{"formula": "gaseous CoCl(CO)", "case": "name: carbonylchlorocobalt", "xc": "binary-encounter-Bethe (BEB) theory on G0W0 levels//ωB97X-D3(BJ)", "remark": "not checked against measurements", "ionization rate constant K_iz for Maxwellian electrons at T_e = 2 eV [m³/s]": 2.7e-16, "ionization rate constant K_iz for Maxwellian electrons at T_e = 3 eV [m³/s]": 2.1e-15, "ionization rate constant K_iz for Maxwellian electrons at T_e = 5 eV [m³/s]": 1.3e-14, "ionization rate constant K_iz for Maxwellian electrons at T_e = 10 eV [m³/s]": 6.4e-14}
{"formula": "rhenium (Re)", "sg": "P6_3/mmc, #194", "case": "La replacing Re at the I_2 fault, (0001) plane,", "xc": "DFT-r2SCAN", "remark": "this method missed its lab check; the reference site may not be converged", "change in fault energy per 1% of sites, estimated for a dilute random solid solution [mJ/m²]": -37.4}
{"formula": "gaseous Hf(N(CH3)2)3(SiCl3)", "xc": "ωB97X-D3(BJ)", "dipole moment μ [D]": 5.98}
{"formula": "non-crystalline In–Ga–Zn oxide with [In]:[Ga]:[Zn] = 1:2:1", "case": "O atom (bonded to 1 In and 2 Ga at 1.82 to 2.26 Å), melt-quench model no. 6, without defects", "xc": "DFT-r2SCAN", "remark": "such values missed their lab check; a learned potential made the glass", "¹⁷O QCC (C_Q) [MHz]": 5.34, "η_Q": 0.63}
{"formula": "amorphous InGaO_x (In/Ga = 1/1)", "case": "O atom (bonded to 4 In; to 3 In without the defect; 3.91 Å from the defect) at an O vacancy (charge +2; the missing O was bonded to 4 In; nearest metals In at 2.1 Å, In at 2.2 Å, In at 2.2 Å, In at 2.2 Å and Ga at 3.4 Å)", "xc": "HSE06 on r2SCAN geometries", "remark": "such values missed their lab check; a learned potential made the glass", "¹⁷O QCC (C_Q) [MHz]": 2.52}
{"formula": "InP", "sg": "F-43m", "case": "ordered alloy with Mg on 1 of 8 In sites, neutral In7MgP8 cell of symmetry F-43m, in tension along [111], other stresses relaxed", "xc": "DFT-PBEsol", "true stress at 15% elongation [GPa]": 11.6, "true stress at 16.9% elongation [GPa]": 12.0, "true stress at 17.5% elongation [GPa]": 12.0, "true stress at 18.1% elongation [GPa]": 11.9, "true stress at 18.8% elongation [GPa]": 11.3, "true stress at 20% elongation [GPa]": 7.98}
{"formula": "silicon (Si)", "sg": "Fd-3m, #227", "case": "ordered alloy with N substituting for 1 of 16 Si atoms, Si15N (R3m), uncharged cell, stretched in the [111] direction with all other strains free to relax", "xc": "RPBE", "remark": "not checked against measurements; the cell distorts with no load, and only one orientation of that was followed; earlier instabilities weren't tested", "ideal tensile strength (first maximum of the true stress) [GPa]": 14.7, "critical engineering strain ε_c at peak tensile stress [%]": 17.5, "relative change in ideal tensile strength (ITS) compared with the undoped material [%]": -20.1}
{"formula": "non-crystalline In–Ga–Zn oxide with [In]:[Ga]:[Zn] = 1:3:6", "case": "O atom (neighbours Ga at 1.90 Å (which has 4 O), Zn at 1.97 Å (4 O), Zn at 1.98 Å (4 O), Zn at 2.06 Å (3 O); 2.71 Å from the defect) at an O vacancy holding one H (charge +1; as H on metal; the missing O was bonded to 4 Zn; nearest metals Zn at 2.0 Å, Zn at 2.0 Å, Zn at 2.9 Å, Zn at 2.9 Å and Zn at 3.3 Å)", "xc": "DFT-r2SCAN", "remark": "such values missed their lab check; a learned potential made the glass", "¹⁷O QCC (C_Q) [MHz]": -2.75, "η_Q": 0.75}
{"formula": "germanium (Ge)", "case": "substitutional Ag (AgGe), ground-state configuration in each charge state", "xc": "DFT-r2SCAN", "remark": "the spin is unsure", "triply degenerate eigenvalue of the elastic dipole tensor (q = 0, > 0 for dilatation of the crystal) [eV]": 2.7}
{"formula": "the product complex of the gas-phase ligand exchange MnCp2 + AlCl3 → MnCpCl + AlCpCl2", "case": "sextet", "xc": "ωB97M-V//ωB97X-D3(BJ) (ωB97X-V for some structures)", "remark": "not checked against measurements; a ground state's spin is unsure", "enthalpy minus the summed enthalpies of the isolated reactants, all at 298 K [kJ mol⁻¹]": -127.4}
{"formula": "reaction Hf(N(CH3)2)CpN* + H* → HfCpN* + HN(CH3)2* on Hf/N-terminated HfN(100)", "xc": "RPBE//rev-vdW-DF2", "remark": "this method puts whole depositions too far uphill", "reaction energy E_rxn, non-interacting separate adsorbates [eV]": 1.24}
{"formula": "sinoite (disilicon dinitride oxide)", "case": "Bi-for-Si substitution (BiSi), charge -2, spin 1/2, about C1 symmetry, nucleus: N with 2 Si at 1.64 Å, 2.65 Å from the atom with the most spin", "xc": "DD-PBE0 on HSE06 geometries", "remark": "this charge is never the stable one", "¹⁴N isotropic hyperfine coupling constant [MHz]": 35.6, "¹⁴N anisotropic hyperfine constant b (A∥ = a + 2b) [MHz]": 5.58, "N↑ − N↓ in the atom's Voronoi cell [electrons]": 0.120}